Calculated properties

Nb2C [P-3m1], Sr substituting for Nb, 1 in 18 by r²SCAN+D3(BJ)-ATM → substitution energy 4.62 eV
SnCoSc2O6 [R3], S substitutional on O (site 1 of 2), sublattice concentration 1/24 by HSE06 (remark: doubtful: the cell isn't fully relaxed) → substitution energy 3.76 eV
Al2Co3Mo3 [R32], Pb substitutional on Al, sublattice concentration 1/8 by r2SCAN → substitution energy 2.39 eV
GaNi2Ca [C2/m], Ti substitutional on Ca (20-fold site), sublattice concentration 1/9 by PBEsol → substitution energy 1.19 eV
TaWSSe3 [P-3m1], P substituting for Se (site 2 of 3), 1 in 18 by HSE06+D3(BJ) → substitution energy 1.58 eV
chalcopyrite copper gallium diselenide, vanadium substitutional on Ga, sublattice concentration 1/8 by SevenNet-l3i5+D3(BJ) (machine-learned potential) → substitution energy 0.89 eV
Sn3TaS8 [P-3m1], As substitutional on S (site 4 of 4), sublattice concentration 1/24 by rVV10 → substitution energy 1.94 eV
SrAlNbO5 [C2/c], Sn substituting for Nb, 1 in 4 by MACE-MPA-0 (machine-learned potential) → substitution energy 4.70 eV
Ga4NP3 [Pmm2], Se substitutional on P (site 2 of 2), sublattice concentration 1/12 by r2SCAN → substitution energy 0.26 eV
Ti2TaNbC4 [P4mm], Sc substituting for Ti (site 1 of 2), 1 in 8 by optB88-vdW (remark: doubtful: it includes the strain energy of another functional's geometry) → substitution energy 0.38 eV
trititanium aluminide (Ti3Al) [P63/mmc], Pb substitutional on Ti, sublattice concentration 1/18 by HSE06 (remark: doubtful: it includes the strain energy of another functional's geometry) → substitution energy 0.86 eV
AlIn5N3As3 [Cm], Se substitutional on As (site 2 of 3), sublattice concentration 1/9 by PBEsol → substitution energy -0.70 eV
cuprite cuprous oxide, Re substitutional on Cu, sublattice concentration 1/16 by PBEsol → substitution energy 3.21 eV
AlLa3BeS7 [P63], Te substitutional on S (site 1 of 3), sublattice concentration 1/28 by PET-OMat-S (machine-learned potential) → substitution energy 1.55 eV
PtPS [P213], Se substitutional on S, sublattice concentration 1/16 by r²SCAN+SOC (remark: doubtful: it includes the strain energy of another functional's geometry) → substitution energy 0.31 eV
La3AlO [Pm-3m], S substituting for O, 1 in 8 by r2SCAN (remark: doubtful) → substitution energy 3.22 eV
KNa2BO3 [Pmmn], Ag substituting for Na, 1 in 8 by PET-OMat-S (machine-learned potential) → substitution energy 2.73 eV
PtLa8Ge5 [I-4], In substitutional on Ge (site 2 of 2), sublattice concentration 1/10 by HSE06 (remark: doubtful: it includes the strain energy of another functional's geometry) → substitution energy 1.42 eV
Li2Sb [P31c], Cu substitutional on Li (13-fold site), sublattice concentration 1/36 by HSE06 (remark: doubtful) → substitution energy 1.32 eV
Fe3Co4NiB4 [Cm], Mn substituting for Fe (next to 4 B, 5 Co, 3 Fe and 3 Ni), 1 in 9 by HSE06 → substitution energy -0.02 eV
In6GaAs7 [Cm], Te substituting for As (site 3 of 7), 1 in 21 by r2SCAN (remark: doubtful) → substitution energy 0.34 eV
Nb4TaSe2S2 [C2/m], Br substitutional on S, sublattice concentration 1/6 by PET-OMAD-S (machine-learned potential) → substitution energy 2.07 eV
Li2KAs [Pmmn], Mn substitutional on Li, sublattice concentration 1/32 by r²SCAN+rVV10 (remark: doubtful: it includes the strain energy of another functional's geometry) → substitution energy 1.49 eV
Ta4Zr3C7 [C2/m], Sc substitutional on Zr (site 1 of 2), sublattice concentration 1/9 by PET-OMAD-S (machine-learned potential) → substitution energy 0.23 eV
paraguanajuatite (bismuth selenide), I substitutional on Se (3-fold site), sublattice concentration 1/21 by SevenNet-0 (machine-learned potential) (remark: doubtful: it includes the strain energy of another functional's geometry) → substitution energy -0.33 eV
InHf2N [P63/mmc], W substitutional on Hf, sublattice concentration 1/16 by PBEsol → substitution energy 2.63 eV
Zn3Cd5S7Se [P3m1], Cl substitutional on S (site 5 of 7), sublattice concentration 1/21 by r2SCAN → substitution energy 1.13 eV
TaHfCN [P3m1], Si substitutional on C, sublattice concentration 1/9 by PBEsol → substitution energy 4.25 eV
AuCoSr2N [P4/mmm], Fe substitutional on Au, sublattice concentration 1/6 by BEEF-vdW (remark: doubtful: it includes the strain energy of another functional's geometry) → substitution energy 3.11 eV
pentamolybdenum trisilicide (Mo5Si3) [C2/c], Fe substitutional on Si (next to 8 Mo and 2 Si), sublattice concentration 1/12 by PBEsol → substitution energy 1.01 eV
CuRh5Sc2B2 [P4/mbm], Fe substitutional on Cu, sublattice concentration 1/4 by PET-OMat-S (machine-learned potential) → substitution energy 0.11 eV
V7Ti [R-3m], Ta substitutional on Ti, sublattice concentration 1/4 by SOGGA (remark: doubtful: it includes the strain energy of another functional's geometry) → substitution energy -0.06 eV